Simulation summary

## tetragonal IrCoTi2As2 in P-4m2, tetragonal
RPA@r2SCAN results
excess enthalpy over a mechanical mixture of F-43m TiIrAs and F-43m TiCoAs: 26.53 meV atom⁻¹

## cubic YCa6Se8 in Fm-3m, cubic, neutral point defect H(i), 30-atom cell, μ_i = μ_i(pure element)
PET-MAD-S 1.6 (machine-learned potential) results
formation energy E_f: -0.38 eV

## orthorhombic Bi2NbCaO8 in Cmmm, orthorhombic, (100)-oriented surface, film thickness 10.4 Å
MVS results
vacuum work function: 6.73 eV

## AgBSe2, (110) thin film, thickness ≈ 8 Å, indices referred to the ordered cell, Te substituted for the outermost Se
DFT (r2SCAN) results
computed E_g^dir: 1.592 eV

## Mn5Si3-type Zr5Si3 in P6_3/mcm, hexagonal, point defect Bi(Zr) (8-fold site), 1/20 substitution
AM05 results
density of electronic states g(E) within roughly 0.4 eV on either side of the Fermi level: 0.591 states/eV per atom

## AuAg4 in I4/m, (110) surface, 13.6 Å film
rMGGAC results
vacuum work function: 3.91 eV

## trigonal Nb3Ca2SrO9 in P-3m1, trigonal
DFT-PBEsol results
density of electronic states g(E) within roughly 0.4 eV on either side of the Fermi level: 0.236 states/eV per atom

## hexagonal Sn3Ag2Au3 in P6_3/mcm, hexagonal, (11-20)-oriented surface, film thickness 8.2 Å
DFT-PBEsol results
remark: doubtful: the cells may differ in a second way, such as a distortion that only some of them made, so their differences needn't come from the stated change
vacuum work function: 4.57 eV

## orthorhombic AlNiRuTi in Pmmm, orthorhombic, point defect Au(Ru), 1/8 substitution
DFT (r2SCAN) results
density of electronic states g(E) within roughly 0.4 eV on either side of the Fermi level: 0.675 states/eV per atom

## tetragonal Cu3Au4 in I4/mmm, tetragonal, (100)-oriented surface, film thickness 7.3 Å
WC results
density of electronic states g(E) within roughly 0.2 eV on either side of the Fermi level: 0.292 states/eV per atom

## rhombohedral AuCoIr2La6 in R3, rhombohedral, point defect Ru(Ir) (next to 1 Au and 6 La), 1/6 substitution
DFT (r2SCAN) results
density of electronic states g(E) within roughly 0.4 eV on either side of the Fermi level: 0.766 states/eV per atom

## tetragonal AlGa2Co3 in P4/mmm, tetragonal, neutral point defect Co(Al), supercell size: 24 atoms
hybrid DFT (HSE06) results
density of electronic states g(E) within roughly 0.4 eV on either side of the Fermi level: 0.330 states/eV per atom
spin polarization around the Fermi energy: -10.48 %
total magnetic moment per cell: 12.3 μB
largest atomic spin magnetic moment: 2.317 μB

## cubic In2La6N in Fm-3m, cubic, point defect C(N), 1/4 substitution
hybrid DFT (HSE06) results
density of electronic states g(E) within roughly 0.4 eV on either side of the Fermi level: 0.723 states/eV per atom

## BaCu3S3 in R-3
optB88-vdW results
density of electronic states g(E) within roughly 0.4 eV on either side of the Fermi level: 0.646 states/eV per atom

## rhombohedral Au2Nb3Zr3 in R32, rhombohedral
DFT (r2SCAN) results
ΔH_f: -0.28 eV per atom

## tetragonal In3S4 in I4_1/amd, tetragonal, point defect Zn(In) (6-fold site), 1/12 substitution
DFT (r2SCAN) results
mean dopant-site bond length (CN = 6): 2.561 Å
ΔV_atom/V_atom: -2.310 %

## monoclinic Ga4CdSb4Se in Cm, monoclinic, point defect Bi(Se), 1/4 substitution
DFT-PBEsol results
computed HOMO-LUMO energy gap ΔE_HL: 0.000 eV

## tetragonal Au4PtSc5 in P4/mmm, tetragonal, (110)-oriented surface, film thickness 7.1 Å
r2SCAN+SOC results
vacuum work function: 3.59 eV

## Zr6TeSSe10 in P1
r2SCAN+rVV10 results
avg. distance from Te to its 3 NNs: 2.898 Å

## tetragonal Ni3Ge in I4/mmm, tetragonal, (100)-oriented surface, film thickness 5.4 Å
HISS results
density of electronic states g(E) within roughly 0.2 eV on either side of the Fermi level: 0.329 states/eV per atom

## tetragonal Ni4Pd in I4/mmm, tetragonal
hybrid DFT (HSE06) results
net spin moment: 0.78 μ_B/atom

## tetragonal Nb5Ba2O9 in P4/mmm, tetragonal
HSE12 results
density of electronic states g(E) within roughly 0.4 eV on either side of the Fermi level: 0.107 states/eV per atom

## tetragonal Co2WNbTi2 in I4/mmm, tetragonal
SevenNet-0 (machine-learned potential) results
cell volume per atom: 14.6 A^3/atom

## tetragonal Sc5SiSe4 in I4/m, tetragonal, (100)-oriented surface, film thickness 12.8 Å
hybrid DFT (HSE06) results
density of electronic states g(E) within roughly 0.2 eV on either side of the Fermi level: 0.448 states/eV per atom